Computed values

crystal, space group, system, method, result, experiment
hexagonal molybdenum monocarbide, "P63/mmc, hexagonal", -, PBEsol, crystal density 7.615 g cm⁻³; average nearest-neighbor distance 2.057 Å; lattice constant a 3.562 Å; cell length c 4.284 Å; average of the 4 shortest interatomic distances from the Mo site 2.078 Å, MoC (hexagonal close-packed): density = 8.88 g/cm³ (theoretical density)
rhombohedral InGa, "R-3m, rhombohedral", -, PBEsol, crystal density 6.955 g cm⁻³, -
hexagonal W2SeTe3, "P-6m2, hexagonal", P3m1 order with 0% unlike pairs, rVV10, crystal density 9.103 g cm⁻³; average nearest-neighbor distance 2.722 Å; lattice constant a 3.531 Å; cell length c 28.02 Å, -
orthorhombic Al3PAs2, "Imm2, orthorhombic", -, r²SCAN, crystal density 3.288 g cm⁻³; average nearest-neighbor distance 2.401 Å; lattice constant a 3.965 Å; lattice parameter b 11.89 Å; cell length c 5.606 Å; average of the 4 shortest interatomic distances from the Al site 2.428 Å, -
tetragonal Y2Ga2AlN5, "I4mm, tetragonal", -, PBE, crystal density 5.739 g cm⁻³; average nearest-neighbor distance 2.026 Å; lattice constant a 3.332 Å; cell length c 21.59 Å; average of the 6 shortest interatomic distances from the Y site 2.369 Å, -
orthorhombic tin dioxide, "C2221, orthorhombic", -, r²SCAN, crystal density 3.663 g cm⁻³; average nearest-neighbor distance 1.928 Å; lattice constant a 5.714 Å; lattice parameter b 9.830 Å; average of the 4 shortest interatomic distances from the Sn site 1.935 Å, "SnO2 (cassiterite, P42/mnm): density = 6.99 g/cm³ (gem-quality mineral)"
rhombohedral BiSbTe3, "R3m, rhombohedral", -, PBE+D3(BJ), crystal density 7.287 g cm⁻³; average nearest-neighbor distance 3.063 Å; lattice constant a 4.331 Å; cell length c 30.04 Å; average first-shell bond length around the Te site 3.118 Å, -
rock-salt lanthanum monoselenide, -, -, PBEsol, crystal density 6.635 g cm⁻³; average nearest-neighbor distance 3.010 Å; lattice constant a 6.020 Å; average of the 6 shortest interatomic distances from the La site 3.010 Å, a = 6.066 Å (NaCl type)
trigonal LuBiGa2O6, "P-3m1, trigonal", -, PBEsol, crystal density 8.201 g cm⁻³; average nearest-neighbor distance 1.996 Å; lattice constant a 3.490 Å; cell length c 11.89 Å; average of the 6 shortest interatomic distances from the Bi site 2.352 Å, -
BaY2FeO5, Immm, -, PBEsol, crystal density 6.202 g cm⁻³; average nearest-neighbor distance 2.202 Å; lattice constant a 3.681 Å; lattice parameter b 5.718 Å; cell length c 11.47 Å; average of the 2 shortest interatomic distances from the Fe site 1.840 Å, -
orthorhombic indium(I) chloride, "Cmcm, orthorhombic", -, PBEsol, crystal density 4.524 g cm⁻³; average nearest-neighbor distance 2.826 Å; lattice constant a 4.247 Å; lattice parameter b 11.90 Å; cell length c 4.366 Å; average of the 5 shortest interatomic distances from the Cl site 3.043 Å, "density = 4.07 g/cm³ (α (red, orthorhombic))"
trigonal TiWNb2Co8, "P3m1, trigonal", -, PBEsol, crystal density 10.33 g cm⁻³; average nearest-neighbor distance 2.441 Å; lattice constant a 4.663 Å; cell length c 7.591 Å; average of the 16 shortest interatomic distances from the W site 2.745 Å, -